DFT results

Within r²SCAN, Ti2AuC (Cmcm, No. 63) is found to have a Ti 3d partial density of states at the Fermi level per eV per Ti atom of 1.03, an Au 5d partial density of states at the Fermi level per eV per Au atom of 0.13 and a C 2p partial density of states at the Fermi level per eV per C atom of 0.068.
Within r²SCAN+rVV10, CuInSe2 (P-4m2, No. 115) is found to have an average volume of copper atoms by Bader partitioning of 15.5 Å3, an average volume of indium atoms by Bader partitioning of 21.1 Å3 and an average volume of selenium atoms by Bader partitioning of 30.2 Å3.
V4InC3 (P6_3/mmc, No. 194) was studied in r²SCAN, where its intensity reflection coefficient at 450 nm equals 52 %, its intensity reflection coefficient at 550 nm equals 50 %, its intensity reflection coefficient at 633 nm equals 58 % and its intensity reflection coefficient at 650 nm equals 59 %.
Within r²SCAN, V2FeAl (I4/mmm, No. 139) is found to have an absorption cross section per particle volume (C_abs/V) for a small sphere immersed in water, 400 to 700 nm of 11 μm²/μm³ and an absorption cross section per particle volume (C_abs/V) for a small sphere immersed in water, 700 to 1350 nm of 4.0 μm²/μm³.
Ni9AlB8 (Cmcm, No. 63) was studied in r²SCAN, where its mean atomic volume equals 8.4 Å³ per atom.
VPd4Au (Pmmm, No. 47) was studied in r²SCAN, where its N(EF) including spin-orbit coupling equals 0.60 per eV per atom.
Within r²SCAN+U, LiMoO2 (R-3m, No. 166) is found to have a number of 4d electrons per molybdenum atom in filled states of 4.2, a normalized first moment of the occupied Mo 4d projected density of states about the VBM of -3.09 eV, a number of 2p electrons per oxygen atom in filled states of 5.1 and a normalized first moment of the occupied O 2p projected density of states about the VBM of -4.05 eV.
Within r²SCAN, Rh3Cu4 (I4/mmm, No. 139) is found to have an ωp of 4.57 eV, an rms Fermi velocity ⟨v_F²⟩^(1/2) of 3.53 ×10⁵ m/s, a resistivity–mean free path product (ρλ) of 9.97 ×10⁻¹⁶ Ω m², a minimum plasma frequency of 3.08 eV, a maximum plasma frequency of 5.15 eV and a ρλ product along the best axis of 7.80 ×10⁻¹⁶ Ω m².
CrNbVO6 (P4_2nm, No. 102) was studied in r²SCAN+U, where its local magnetic moment on Cr equals 2.39 Bohr magnetons, its local magnetic moment on Nb equals 0.04 Bohr magnetons and its local magnetic moment on V equals 0.90 Bohr magnetons.
Within r²SCAN, MnPd5Au2 (Pbam, No. 55) is found to have an ωp of 4.02 eV, an rms Fermi velocity ⟨v_F²⟩^(1/2) of 4.24 ×10⁵ m/s, a resistivity–mean free path product (ρλ) of 15.1 ×10⁻¹⁶ Ω m², a minimum plasma frequency of 3.85 eV, a maximum plasma frequency of 4.28 eV and a ρλ product along the best axis of 14.0 ×10⁻¹⁶ Ω m².
TiCl2F (Immm) was studied in r²SCAN+U+rVV10, where its hole effective mass along the a axis equals 1.3 m0 and its hole effective mass along the c axis equals 9.8 m0.
ordered Sc2ZnGa0.5Al0.5 (R-3m, No. 166) was studied in r²SCAN, where its average volume of scandium atoms by Bader partitioning equals 12.4 Å3, its average volume of zinc atoms by Bader partitioning equals 23.2 Å3, its average volume of gallium atoms by Bader partitioning equals 27.6 Å3 and its average volume of aluminum atoms by Bader partitioning equals 26.1 Å3.
PbBe2(PO4)2 (P21/c) was studied in r²SCAN shifted to the HSE06 gap with spin–orbit coupling, where its refractive index at 589 nm at 15° to the c axis equals 1.75, its index of refraction for b-polarized light (589 nm) equals 1.76 and its refractive index n at 15° from [100] (λ = 589 nm) equals 1.77.
Within r²SCAN, Mg6RhIr (Pmm2, No. 25) is found to have a C44 of 10.9 GPa, a C55 of 32.3 GPa and a C66 of 27.3 GPa.
TlBiCdCl6 (P-31c, No. 163) was studied in HSE, where its computed bandgap energy equals 4.32 eV.
3R-MoSe2 was studied in r²SCAN+rVV10, where its bulk/shear modulus ratio equals 1.47, its P-wave velocity VP equals 3.74 km s⁻¹, its shear wave velocity equals 2.23 km s⁻¹, its mean sound velocity vm equals 2.47 km s⁻¹, its T_Debye equals 268 K and its minimum lattice thermal conductivity κ_min equals 0.61 W m⁻¹ K⁻¹.